Calculated properties

- Ga4NPSbAs [I-4]: M06-SX (remark: doubtful) direction-averaged hole mass mh (harmonic mean) 0.312 m0